Q: What does PBE0-D3(BJ)//ωB97X-D3(BJ) give for the gas-phase ion-pair formation e⁻ + Ti(NH2)(NMe2) → Ti(NMe2)⁺ + NH2⁻ + e⁻ (remark: not checked against measurements; a structure keeps a stray imaginary mode)?
A: The thermochemical threshold energy at 0 K is 9.32 eV.

Q: What does PBE0-D3(BJ)//ωB97X-D3(BJ) give for the gas-phase dissociative ionization e⁻ + BMe2(iPr) → BMe2⁺ + iPr + 2 e⁻ (remark: not checked against measurements)?
A: The thermochemical threshold energy at 0 K is 9.96 eV.